Calculated properties

ωB97M-V//ωB97X-D3(BJ) gives the product-complex minimum on the gas-phase potential energy surface for the protolysis Pt(CH2CHCH2)2 + CH3OH → Pt(CH2CHCH2)(CH3O) + CH3CHCH2 (singlet) (remark: not checked against measurements) an enthalpy at 298 K relative to the separated reactants of -9.3 kJ/mol.
PW6B95-D3(BJ)//ωB97X-D3(BJ) predicts that the reactant complex of the gas-phase reaction Al(CH3CH(CH3)O)(CH3)2 + cyclo[NHSiH2NHSiH2] → Al(cyclo[NSiH2NHSiH2])(CH3)2 + CH3CH(CH3)OH (singlet; second reactant: a molecular model of a silazane ring of two Si; surface modeled: silicon nitride) (remark: not checked against measurements; a structure keeps a stray imaginary mode) has an enthalpy at 298 K relative to the separated reactants of -93.8 kJ/mol.
ωB97M-V//ωB97X-D3(BJ) gives an intermediate minimum on the potential energy surface for the gas-phase ligand exchange SnCl2 + Al(CH3)3 → Sn(CH3)Cl + Al(CH3)2Cl (singlet, with both the old and the new bonds) (remark: not checked against measurements) an enthalpy at 298 K relative to the separated reactants of -85.2 kJ/mol.
PW6B95-D3(BJ)//ωB97X-D3(BJ) gives the reactant complex of the gas-phase abstraction Ir(MeCp)(chd) + H → Ir(cyclo[C(CH2)CHCHCHCH])(chd) + H2 (doublet; chd: 1,3-cyclohexadiene) (remark: not checked against measurements) an enthalpy at 298 K relative to the separated reactants of 2.6 kJ/mol.
r2SCAN-D4//ωB97X-D3(BJ) predicts that an intermediate of the gas-phase ligand exchange Al(CH3CH(CH3)O)(CH3)2 + AlH3 → AlH(CH3CH(CH3)O)(CH3) + AlH2(CH3) (singlet, with both the old and the new bonds) (remark: not checked against measurements) has an enthalpy at 298 K relative to the separated reactants of -117.9 kJ/mol.
PW6B95-D3(BJ)//ωB97X-D3(BJ) predicts that the post-reactive complex for SiCl(CH3)3 + Si(OH)(OSiH3)3 → Si(OH)(CH3)3 + SiCl(OSiH3)3 (gas phase) (singlet; second reactant: a molecular model of a lone silanol; surface modeled: silica) (remark: not checked against measurements) has an enthalpy at 298 K relative to the separated reactants of -6.3 kJ/mol.
r2SCAN-D4//ωB97X-D3(BJ) predicts that the product complex of the vapor-phase ligand redistribution ReCl5 + AlH3 → ReHCl4 + AlH2Cl (triplet) (remark: not checked against measurements; strong spin-orbit coupling is left out) has an enthalpy at 298 K relative to the separated reactants of -274.1 kJ/mol.
ωB97M-V//ωB97X-D3(BJ) gives the reactant complex of the gas-phase ligand exchange AlF3 + Zn(C2H5)2 → Al(C2H5)F2 + Zn(C2H5)F (singlet) (remark: not checked against measurements) an enthalpy at 298 K relative to the separated reactants of -55.4 kJ/mol.